Computed values

[MACE-MPA-0 (machine-learned potential)] (001) Pd₂Mg₄Ca surface (space group P4₂/mnm), 11.0 Å thick layer: γ_surf = 0.83 J/m^2
[DFT (PBEsol)] (110) ordered Ga₀.₇Al₀.₃ surface (space group C2/m), 3.8 Å thick layer: γ_surf = 0.82 J/m^2
[DFT (PBEsol)] Ca2NiC2 (space group P-3m1), (010) surface, 8.9 Å film: γ_surf = 0.75 J/m^2
[optB88-vdW] Cd4HgS4Se (space group Imm2), (100) surface, 8.3 Å film (remark: doubtful: it includes the strain energy of another functional's geometry): γ_surf = 0.48 J/m^2